amorphous-phase InGaZnO<sub>4</sub>, O atom (neighbours Zn at 1.89 Å (which has 4 O), In at 2.22 Å (6 O), In at 2.23 Å (6 O), In at 2.27 Å (6 O)), quenched sample no. 8, free of defects, convolved with a 1 eV broadening function, energies calibrated on the observed peak of ZnO by r2SCAN with half a core hole (remark: not checked against measurements; a learned potential made the glass) → peak cross-section of the O K-edge absorption (1st of 4 peaks) 1.49 Mb, peak cross-section of the O K-edge absorption (2nd of 4 peaks) 1.17 Mb, peak cross-section of the O K-edge absorption (3rd of 4 peaks) 0.69 Mb, peak cross-section of the O K-edge absorption (4th of 4 peaks) 0.35 Mb